Computed values

Within r2SCAN+rVV10, a parallel bilayer of Bi2Se3 on InSe midway between AbbA BcAbC and AbbA CaBcA stacking (site letters run upward, cations lowercase and anions uppercase, layers constrained to equal in-plane lattice constants) (remark: not checked against measurements) is found to have an energy relative to AbbA BcAbC stacking of 20.26 meV per unit cell, a spacing of the atomic planes bounding the van der Waals gap of 3.154 Å and an electrostatic potential difference (vacuum above minus vacuum below) of -10.0 mV.